Pb8Se3Te5 (Pmm2), neutral Se vacancy (site 3 of 3), 32-atom cell, from the pure elements; r2SCAN+rVV10; energy of formation 2.70 eV
Ba3 Cu3 Si2 (R-3m, No. 166), neutral vacant Si site, 32-atom supercell, referenced to the pure elements; PET-OMat-S (machine-learned potential); energy of formation 1.72 eV
Ba5 Ca1 (Amm2, No. 38), neutral Ba-on-Ca antisite defect, Ca-rich environment, 36 atoms per supercell; optB88-vdW (remark: doubtful: it includes the strain energy of another functional's geometry); energy of formation -0.13 eV
Ag1 In2 Sr1 (Cmcm, No. 63), neutral In-on-Sr antisite defect, 32-atom supercell, referenced to the pure elements; r²SCAN; energy of formation 1.71 eV
Al6 Co1 Ni2 Ru3 (I4/mmm, No. 139), neutral Al-on-Ru antisite defect (site 2 of 2), 24-atom supercell, referenced to the pure elements; GGA-PBEsol; energy of formation 1.98 eV
Al4 N3 P1 (P3m1, No. 156), neutral vacant N site (site 1 of 3), 32-atom supercell, referenced to the pure elements; PET-OMat-S (machine-learned potential); energy of formation 5.03 eV
H8CdC4N6S4 (P-1), neutral C vacancy (2-fold site), 46-atom cell, from the pure elements; r2SCAN+D3(BJ); energy of formation 1.79 eV
Mn3 Si2 Te6 (P-31c, No. 163), neutral Te-on-Si antisite defect, 44-atom supercell, referenced to the pure elements; r²SCAN (remark: not the ground state); energy of formation 1.53 eV
Cu1 La2 Si2 Zn1 (P-6m2, No. 187), neutral vacant La site, 24-atom supercell, referenced to the pure elements; TM (remark: doubtful: it includes the strain energy of another functional's geometry); energy of formation 4.67 eV
Fe4 Ni4 Pt5 (P-1, No. 2), neutral Ni-on-Pt antisite defect (next to 4 Fe and 8 Pt), 26-atom supercell, referenced to the pure elements; r2SCAN+rVV10 (remark: doubtful: it includes the strain energy of another functional's geometry); energy of formation 0.18 eV
Hf1 S6 Se2 Zr3 (P1, No. 1), neutral vacant S site (site 3 of 6), 24-atom supercell, referenced to the pure elements; r2SCAN+D3(BJ); energy of formation 4.38 eV
Cd3 Hg2 S8 Zn3 (P3m1, No. 156), neutral Cd-on-Zn antisite defect (site 3 of 3), 48-atom supercell, referenced to the pure elements; GGA-PBEsol; energy of formation 0.18 eV
Ca2 Co1 N2 Ni1 (Pmmm, No. 47), neutral vacant N site (next to 2 Ni), 24-atom supercell, referenced to the pure elements; GGA-PBEsol (remark: doubtful); energy of formation 3.13 eV
Ag1 Pd1 Pt2 Sc4 (R-3m, No. 166), neutral Pt-on-Sc antisite defect (14-fold site), 32-atom supercell, referenced to the pure elements; r²SCAN; energy of formation 0.29 eV
Hf2 S5 Se3 Sn2 (Pm, No. 6), neutral vacant Se site (site 3 of 3), 24-atom supercell, referenced to the pure elements; GGA-PBEsol (remark: doubtful: it includes the strain energy of another functional's geometry); energy of formation 3.66 eV
Al16 Rh7 Ti6 (Fm-3m, No. 225), neutral Al-on-Rh antisite defect (site 1 of 2), 29-atom supercell, referenced to the pure elements; optB88-vdW (remark: doubtful: it includes the strain energy of another functional's geometry); energy of formation 2.89 eV